DFT results

A Ga atom (bonded to 5 O; 3.99 Å from the defect) at interstitial H (charge +1; as a hydroxyl; nearest metals Ga at 2.4 Å, In at 2.6 Å, Zn at 3.2 Å, Zn at 3.4 Å and Ga at 3.8 Å) in low-density amorphous InGaZnO₄ (5.24 g/cm³) was studied in HSE06 on r2SCAN geometries (remark: such values missed their lab check; a learned potential made the glass; the structure isn't a minimum in HSE06), where its ⁷¹Ga quadrupole coupling C_Q (eQV_zz/h) equals -28.1 MHz.